Calculated properties

formula  system  theory  remark  net Mo growth per cycle (100 °C) [atoms/nm²]  net Mo growth per cycle (200 °C) [atoms/nm²]
thermal ALD of Mo on Mo(110) from Mo(acac)3, then O2, then CH3OH  doses: 10 Pa for 2 s then 100 Pa for 10 s then 100 Pa for 10 s, with 5 s purges, acac: acetylacetonate  a mean-field microkinetic model on r2SCAN+rVV10//rev-vdW-DF2 (worse than guessing on published processes)  this model missed its lab check; the precursor already loosens a ligand as it lands; the model has no sink for the precursor's carbon, so any that stays limits growth; saturation is unsure, as dense layers rebuild the surface; no growth of Mo, with solid MoO2 favoured; that may be false, as this functional puts deposition too far uphill  0.00  0.00